Simulation summary

Crystal & Space group & System & Theory & Remark & Result \\
\hline
PdAg & P$\bar{6}$m2, hexagonal & - & vdW-DF3-opt1 & - & density of states within about 0.2 eV of the Fermi level 0.477 states/eV per atom; mean Fermi velocity 6.697 10⁵ m/s \\
Ba$_2$SrIn$_3$Sn$_3$H$_3$ & R3, rhombohedral & - & PBEsol & doubtful & electron effective mass 0.25 m_e \\
MgAu$_5$Al & P4/mmm, tetragonal & - & OFR2 & - & volume 17.4 Å³/atom \\
TiVC$_2$ & P6$_3$/mmc, hexagonal & - & BLYP & - & formation energy -0.68 eV/atom \\
ordered Cd$_{0.25}$Hg$_{0.75}$O & Pm$\bar{3}$m, cubic & - & r²SCAN+SOC & - & density of states within about 0.4 eV of the Fermi level 0.266 states/eV per atom \\
TiNH & F$\bar{4}$3m, cubic & - & PBEsol+U & without LO-TO splitting & highest zone-center phonon 1104 cm-1 \\
cobalt monoboride & Pnma, orthorhombic & - & TM & - & density of states within about 0.2 eV of the Fermi level 0.216 states/eV per atom \\
TiTaNb$_2$ & Pmmm, orthorhombic & - & r²SCAN & - & formation energy 0.04 eV/atom \\
TiPdAu & I4mm, tetragonal & -0.5% biaxial strain in the (110) plane & PBEsol & - & volume 15.5 Å³/atom \\
RbNaO & F$\bar{4}$3m, cubic & - & SevenNet-0 (machine-learned potential) & - & formation energy -0.95 eV/atom \\
BaSrCoPdN & Imma, orthorhombic & - & LDA & doubtful: it includes the strain energy of another functional's geometry & energy of mixing from Sr2CoPdN and Ba2CoPdN in the P4/mmm structure 13.43 meV/atom \\
In$_2$GaN$_2$As & P3m1, trigonal & - & PBEsol & - & lowest optical phonon at the zone centre (negative if imaginary) 55.55 cm⁻¹ \\
magnesium cyanamide & R$\bar{3}$m, rhombohedral & - & HSE06 & - & calculated smallest direct gap 5.931 eV \\
Bi2STeBr2 & P3m1 & on the lattice of Bi2STeCl2 & rVV10 & without LO-TO splitting & highest zone-center phonon 237 cm-1 \\
copper germanium telluride & Imm2, orthorhombic & - & LDA & - & density of states within about 0.2 eV of the Fermi level 0.183 states/eV per atom \\
CoPtGe2Si2 & R-3m & on the lattice of CoNiGe2Si2 & r²SCAN & - & density of states within about 0.2 eV of the Fermi level 0.165 states/eV per atom; Drude plasma energy (mean over directions) 5.082 eV; Drude plasma energy (in the basal plane) 5.333 eV; Drude plasma energy (along c) 4.538 eV; resistivity times mean free path, ρλ (mean over directions) 17.64 10⁻¹⁶ Ω m²; resistivity times mean free path, ρλ (in the basal plane) 16.24 10⁻¹⁶ Ω m² \\
ordered Cd$_{0.5}$Mg$_{0.5}$S & Pmn2$_1$, orthorhombic & - & PBEsol & - & volume 23.6 Å³/atom \\
In2GeTe & I-42d & - & PET-MAD-S 1.6 (machine-learned potential) & without LO-TO splitting & highest zone-center phonon 242 cm-1 \\
ordered Sn$_{0.25}$Si$_{0.75}$ & Pmmn, orthorhombic & -0.75% biaxial strain in the (010) plane & GW (G₀W₀@r²SCAN) & - & calculated band gap 0.82 eV \\
CaMg$_2$S$_3$ & P$\bar{3}$m1, trigonal & - & RS-DDH & - & calculated band gap 4.12 eV \\
Cu$_2$MgSiO$_4$ & C2/m, monoclinic & - & HSE06 & - & elastic Debye temperature 591.0 K \\
V$_2$AuC & R3m, rhombohedral & - & SOGGA & - & density of states within about 0.2 eV of the Fermi level 0.635 states/eV per atom; mean Fermi velocity 3.010 10⁵ m/s \\
Sn2In2Te5 & Cm & - & LDA & - & volume 30.4 Å³/atom \\
Sr$_3$Al$_2$As$_3$P & C2, monoclinic & +2.4% uniaxial strain along [100], other dimensions held & BEEF-vdW & - & energy relative to the unstrained cell 3.692 meV/atom; uniaxial stress, positive in tension 1.793 GPa \\